First-principles data

single V adatom on the Si-terminated (10-12) surface of C40-VSi2, ideal surface with the energetically preferred termination by RPBE (remark: the same calculation in r2SCAN missed its lab check on pure metals' adatoms; a lower path may exist; uses lower magnetic states in which it wasn't relaxed; this ideal face wouldn't be stable in equilibrium) => migration barrier (along [010]) 1.09 eV, activation energy of diffusion, formation plus migration (along [010], stoichiometric crystal at 300 °C) 2.27 eV, migration barrier counted from the lowest metastable state on its path (along [010]) 0.87 eV, migration barrier (across [010]) 1.42 eV, activation energy of diffusion, formation plus migration (across [010], stoichiometric crystal at 300 °C) 2.60 eV
diffusion of the Ni vacancy along the (111) twin boundary in MnP-type NiSi by r2SCAN (remark: not checked against measurements) => migration barrier (along [1-10]) 1.76 eV, migration barrier (in the plane, perpendicular to [1-10]) 1.76 eV, migration barrier in the easiest direction minus the bulk's -0.35 eV, migration barrier in the easiest direction minus the bulk's, plus the segregation energy -0.67 eV
diffusion of the Al vacancy along the coincidence interface of RuAl(110) with Ti(0001), matched at 10:18 surface cells, rotated by 5.3°, Ti strained by -2.2% and -4.2% by RPBE (remark: the same calculation in r2SCAN missed its lab check; an idealized interface; metastable, as the host can rebuild around the defect) => migration barrier (along [001]) 2.42 eV, migration barrier (along [1-10]) 2.42 eV
titanium disilicide (TiSi2) in Fddd, vacancy-assisted Ni migration, Si-site substitutional–vacancy pair, vacancy also on the Si site, a shortest and c longest axis by PBEsol on r2SCAN geometries (remark: not checked against measurements; activation energies built on it missed their lab check) => migration barrier (along [1-10]) 0.81 eV, upper bound on the migration barrier (in all three dimensions) 0.89 eV, top of the highest hop in which the guest moves (above the lowest guest-vacancy pair) 0.63 eV
niobium diboride (NbB2) in P6/mmm, vacancy-assisted Cu migration, Nb-site substitutional–vacancy pair, vacancy also on the Nb site by optB86b-vdW on r2SCAN geometries (remark: not checked against measurements; activation energies built on it missed their lab check) => migration barrier (within the (001) plane) 5.04 eV, upper bound on the migration barrier (in all three dimensions) 8.10 eV, top of the highest hop in which the guest moves (above the lowest guest-vacancy pair) 5.04 eV
4H-silicon carbide in P63mc, interstitial Mo diffusion, path: the lowest for long-range travel within one plane, charge +1 by PBEsol (remark: not checked against measurements) => migration barrier 3.25 eV
calcium monovacancy on the mixed calcium–silicon termination of CrB-type CaSi(001), non-reconstructed surface by r2SCAN (remark: this method missed its lab check on pure metals' adatoms; its lowest form is Si vacancy plus Si on Ca's site; this ideal face wouldn't be stable in equilibrium; uses lower magnetic states in which it wasn't relaxed) => migration barrier (along [100]) 1.49 eV, migration barrier counted from the lowest metastable state on its path (along [100]) 0.85 eV
molybdenum (Mo), diffusion of Mo-site Ti via Mo vacancies, path: the lowest for long-range travel by PBEsol => migration barrier 1.38 eV
theta-aluminum oxide, diffusion of O-site N via O vacancies, path: the lowest for long-range travel along one line, charge +1 by r2SCAN (remark: not checked against measurements) => migration barrier 2.94 eV
Cu adatom on Al/Cu-terminated θ-CuAl2(101), surface atoms repositioned to the most stable arrangement identified in the cell of the ideal termination by RPBE (remark: the same calculation in r2SCAN missed its lab check on pure metals' adatoms; its lowest form is Cu on Al's site plus Al adatom; a lower path may exist; this form of the face wouldn't be stable in equilibrium; the path runs obliquely to this direction) => migration barrier (along [-1-11]) 0.88 eV, activation energy of diffusion, formation plus migration (along [-1-11], stoichiometric crystal at 300 °C) 1.04 eV, migration barrier counted from the lowest metastable state on its path (along [-1-11]) 0.72 eV, migration barrier (across [-1-11]) 0.88 eV, activation energy of diffusion, formation plus migration (across [-1-11], stoichiometric crystal at 300 °C) 1.04 eV, migration barrier counted from the lowest metastable state on its path (across [-1-11]) 0.72 eV
zinc-blende AlAs in F-43m, P migration by the interstitial mechanism, path: the lowest for long-range travel, charge -1 by HSE06 (remark: not checked against measurements) => migration barrier 1.04 eV, migration volume (positive if pressure raises the barrier) 0.8 Å³, slope of the migration barrier with tensile biaxial strain in the (001) plane (minimum over orientations) -46 meV/%, slope of the migration barrier with tensile biaxial strain in the (001) plane (maximum over orientations) 79 meV/%, slope of the migration barrier with tensile strain under uniaxial stress along [110] (minimum over orientations) -59 meV/%, slope of the migration barrier with tensile strain under uniaxial stress along [110] (maximum over orientations) 88 meV/%
molybdenum monocarbide (MoC) in P-6m2, vacancy-assisted Al migration, Mo-site substitutional–vacancy pair, vacancy also on the Mo site by RPBE on r2SCAN geometries (remark: not checked against measurements; activation energies built on it missed their lab check) => migration barrier (within the (001) plane) 2.52 eV, upper bound on the migration barrier (in all three dimensions) 3.27 eV, top of the highest hop in which the guest moves (above the lowest guest-vacancy pair) 0.97 eV